Computed values

- (001) Mo2As3 surface (space group C2/m, no. 12), MoAs termination above As: r2SCAN outer atoms move out from slab middle (As) 0.11 Å, outer atoms move out from slab middle (Mo) -0.20 Å
- (100) tetragonal inverse spinel magnesium orthostannate surface, Mg (out of Mg2O2) termination above 2 O: r2SCAN outer atoms move out from slab middle (Mg) 0.21 Å
- (110) zincblende indium(III) arsenide surface, InAs termination above InAs: r²SCAN+rVV10 outer atoms move out from slab middle (In) -0.48 Å, outer atoms move out from slab middle (As) 0.27 Å
- (0001) CsFe3Se2O6F6 surface (space group P-3m1, no. 164), a half-occupied layer of Cs termination above 3 O: r²SCAN+U outer atoms move out from slab middle (Cs) -0.43 Å